Calculated properties

Crystal & Space group & System & Theory & Remark & Highest optical phonon frequency at Γ [cm⁻¹] \\
\hline
Ba2Au3Ga & Pmm2 & - & r²SCAN & without LO-TO splitting & 175 \\
CaCuPtSi2 & I-4m2 & (001) in-plane biaxial strain of -1.2% & PET-OMAD-S (machine-learned potential) & without LO-TO splitting & 415 \\
Cs3Ag2Cl2Br3 & I4/mmm & -2% uniaxial strain along [110] & GGA-PBEsol & without LO-TO splitting & 208 \\
ordered Cd0.25Hg0.5Zn0.25S & Cm & -1.5% strain along [100], no Poisson relaxation & GGA-PBEsol & without LO-TO splitting & 320 \\
VNIF3 & P-1 & - & rVV10 & without LO-TO splitting & 1037 \\
half-Heusler ZrPtSn & - & [001] axis strained uniaxially by +1.5% & BEEF-vdW & without LO-TO splitting & 180 \\
Ga3Al2N4P & R3m & +1% biaxial strain in the (10-10) plane, other dimensions held & PET-OMAD-S (machine-learned potential) & without LO-TO splitting & 722 \\
MgCu2SiS4 & Pmn21 & -1.2% biaxial strain in the (010) plane & r²SCAN & without LO-TO splitting & 523 \\
HfGe4SiN8 & R3m & - & GGA-PBEsol & without LO-TO splitting & 868 \\
InPO4 (indium(III) phosphate) & Cmmm & - & r²SCAN & without LO-TO splitting & 877 \\
LuTaO4 (lutetium orthotantalate) & P2/c & +2.4% strain along [010], no Poisson relaxation & PET-MAD-S 1.6 (machine-learned potential) & without LO-TO splitting & 785 \\
VW2 & I4/mmm & under +3% shear between [001] and [110] & MACE-MPA-0 (machine-learned potential) & without LO-TO splitting & 283 \\
Y2In2AlN5 & R-3m & - & HSE06 & without LO-TO splitting & 660 \\
ScGe (scandium monogermanide) & Cmcm & under +4.5% shear between [001] and [100] & r²SCAN & without LO-TO splitting & 288 \\
hcp gold & P63/mmc & - & GGA-PBEsol & without LO-TO splitting & 145 \\
NiV & Pm-3m & keeping the MoV lattice & GGA-PBEsol & without LO-TO splitting & 118 \\
ordered LiGa0.5Al0.5O2 & I-4 & - & GGA-PBEsol & without LO-TO splitting & 714 \\
RbCaSbI6 & P312 & (0001) in-plane biaxial strain of +0.75% & PET-OMAD-S (machine-learned potential) & without LO-TO splitting & 181 \\
Zn3SnSeTe3 & P4/mmm & - & GGA-PBEsol & without LO-TO splitting & 182 \\
V4Ni & C2/m & (001) in-plane biaxial strain of +1.5% & r²SCAN & without LO-TO splitting & 297 \\
HfFeNiSi2 & I-4m2 & [001] axis strained uniaxially by -1.6% & HSE06 & without LO-TO splitting & 557 \\
TaMnTe4 & P2/m & - & r2SCAN+rVV10 & without LO-TO splitting & 218 \\
MgCu2SiSeTe3 & Cm & +2.25% equibiaxial strain in (001), other strain components zero & r²SCAN & without LO-TO splitting & 351 \\
Hf5Ni3 & P4/mmm & - & r²SCAN & without LO-TO splitting & 166 \\
HfAg2 & P4/nmm & at 2.5 GPa & r²SCAN & without LO-TO splitting & 171 \\
Sn4SSe2Te & P2/m & on the lattice of Pb4SSe2Te & SevenNet-0 (machine-learned potential) & without LO-TO splitting & 165 \\
ZrV3P2 & I4mm & - & HSE06 & without LO-TO splitting & 443 \\
zinc-blende BeS & F-43m & -1% biaxial strain in the (111) plane & r²SCAN & without LO-TO splitting & 573 \\
ordered AlP0.25As0.75 & P-4m2 & (001) in-plane biaxial strain of +1% & GGA-PBEsol & without LO-TO splitting & 418 \\
MoPt2 & Immm & +1.6% biaxial strain in the (100) plane, other dimensions held & HISS & without LO-TO splitting & 177 \\
Hg2Cd2Se3Te & Pm & - & r²SCAN & without LO-TO splitting & 184 \\
Mn2P (dimanganese phosphide) & I4/mcm & under +3.6% shear between [001] and [110] & r²SCAN & without LO-TO splitting & 506 \\